GeSiCSn in #156, (11-20) surface, film 5.6 angstroms in thickness
functional: r²SCAN
vacuum work function: 5.05 eV

SnGe2SiO8 in C2
functional: PBE
mh* (harmonic average over directions): 3.066 mₑ

ordered WS0.5Se1.5 in #156, neutral S on the Se site (site 3 of 3), 24-atom host supercell, chemical potentials taken from the elemental phases
functional: rev-vdW-DF2
remark: doubtful: it includes the strain energy of another functional's geometry
energy of formation: -0.72 eV

BiSnCuAu in #156, (11-20) surface, film 4.4 angstroms in thickness
functional: LDA
near-Fermi-level density of states (DOS, window half-width ≈ 0.2 eV): 0.350 states/eV per atom